DFT results

| Compound | Case | Theory | Remark | Result |
|---|---|---|---|---|
| As on Se's site in free-standing monolayer 1T-ZrSe2 | - | rev-vdW-DF2 | depends on the cell's size; a lower bound, as the guest's own compounds aren't counted; not checked against measurements | neutral defect formation energy under Zr-rich conditions, with μ_As referenced to solid As 0.01 eV; neutral defect formation energy under Se-rich conditions, with μ_As referenced to solid As 1.96 eV |
| CHNH2* → NH2* + CH* on the Si-terminated TiSi(210) surface (b < c < a) | - | harmonic transition-state theory on r²SCAN+rVV10//rev-vdW-DF2 | the same calculation in rev-vdW-DF2 missed its lab check on barriers | log10 of the forward rate coefficient in s⁻¹ at 200 °C 2.0; log10 of the forward rate coefficient in s⁻¹ at 300 °C 4.1; log10 of the forward rate coefficient in s⁻¹ at 400 °C 5.5; base-10 logarithm of the per-site reverse rate constant in s⁻¹ at 300 °C and unit coverages 1.4 |
| a-GaZnO (Ga:Zn = 5:1) | Zn atom (bonded to 5 O at 1.93 to 2.47 Å), quenched, defect-free, sample ID 1 | LAK on r²SCAN geometries | such values missed their lab check; a learned potential made the glass | ⁶⁷Zn quadrupolar coupling constant C_Q 17.3 MHz |
| Ca–Os pair (neutral atoms, isolated) | lowest electronic state found, head-on collision, vs. center-of-mass energy | scalar-relativistic LDA | not checked against measurements | distance of closest approach r0 at E = 300 eV 0.840 Å; distance of closest approach r0 at E = 1000 eV 0.617 Å; distance of closest approach r0 at E = 3000 eV 0.439 Å |
| the aqueous equilibrium [TiO(H2O)5]²⁺ + NH3 ⇌ [TiO(NH3)(H2O)4]²⁺ + H2O | - | DLPNO-CCSD(T)/CBS//B3LYP-D4 plus ωB97M-V/SMD solvation with no outer waters | not checked against measurements, and ωB97M-V/SMD's mean absolute error on binding constants is 8.1 log units | common logarithm of the reaction equilibrium constant at 25 °C 5.1 |
| amorphous SiO2 with 4.1 OH per nm² | reaction O-H* + Mo(C6H6)2 → O-Mo(C6H6)(C6H6·H)* at a full inhibitor layer of (dimethylamino)trimethylsilane (bound by SiMe3(NMe2) + H* → SiC3H9* + C2H7N; 2.8 per nm²), 1.45 nm² cell, gas at 10 Pa | transition-state theory on HSE06-D3(BJ)//r²SCAN+rVV10 | not checked against measurements; a spectator ligand has slipped on or left its metal; one patch of a glass that a learned potential made; the slab has a lower form; with estimated vibrations | Arrhenius parameter Ea for the rate constant from the adsorbed state at 250 °C 3.53 eV; common logarithm of the forward reaction rate coefficient (per second, from the adsorbed state) at 250 °C -22.0; log10 of the reverse rate constant in s⁻¹ at 250 °C 4.0 |
| (2×1) Si0.5Ge0.5(100) with one chlorine atom chemisorbed on each atom of the surface dimers | etch step (*Ge)SiCl3 + HCl(g) → *GeH + SiCl4(g) (HCl breaking the last Si-Ge back bond; once the site has reacted with 2 HCl), at the silicon atom originally bound to chlorine at 2.03, 2.03 and 2.04 Å and to germanium at 2.43 Å, with the 2.43 Å bond being cleaved, 1.22 nm² slab model | r²SCAN+rVV10 | includes the strain of a crowded layer; its k-points omit Γ, so the gap may be too wide; may include the relief of strain in an etched pit; one random arrangement of the alloy; other bonds change too | calculated gap between the highest occupied and lowest unoccupied levels of the thin slab, surface states included, after the step and loss of any gaseous product 1.60 eV |
| a free-standing (110) film of 4 cation layers cut from rutile (P42/mnm) TiO2 | 2×1 cell, with 2 × (O replaced by NH) on each face per 38 Å² cell | r²SCAN+rVV10 | not checked against measurements | mean d(M–NH2) for surface NH2 bonded to 2 cations 2.10 Å; Bader group charge averaged over surface NH2 species with 2-fold cation coordination -0.53 e; mean surface M–(μ_2-O) bond distance 1.82 Å; average q_Bader of surface O bound to 2 cations -1.03 e; mean surface M–(μ_3-O) bond distance 1.98 Å; average q_Bader of surface O bound to 3 cations -1.22 e |
| GeO2/Ge(111) interface | O atom (bonded to 2 Ge at 1.75 to 1.79 Å with an angle of 135°; 0.6 Å into the amorphous GeO2 from the interface) in a stack | r²SCAN ΔSCF on HSE06 geometries | atoms' shifts narrowly missed their lab check; one small model of the interface | O 1s core-level shift with respect to the mean binding energy in the a-GeO2 interior -1.01 eV |
| CH3CHCH2 adsorbed on the (10-12) facet of TaSi2 with Si as the terminating layer | - | rev-vdW-DF2 | this method missed its lab check | adsorbate binding energy (negative = attractive) -1.02 eV; E_f (vs. CH4(g), H2(g)) 1.81 eV |
| OH substituting for N in freestanding monolayer h-BN | - | dielectric-dependent range-separated hybrid r²SCAN | such values missed their lab check | trap level Et − Ev (+2/0) 1.06 eV; ε(+2/0) vs. vacuum -6.79 eV |
| isolated Ta adatom on Cu(111) | - | transition-state theory on RPBE with r²SCAN+rVV10's prefactor | the same calculation in r2SCAN+rVV10 missed its lab check on barriers; only a scale, as the barrier is under 3 kT | adatom hop rate per path along the easy diffusion direction at 25 °C 4e+11 s⁻¹; adatom hop rate per path along the easy diffusion direction at 100 °C 5.4e+11 s⁻¹; adatom hop rate per path along the easy diffusion direction at 250 °C 7.4e+11 s⁻¹; adatom hop rate per path along the easy diffusion direction at 400 °C 8.9e+11 s⁻¹ |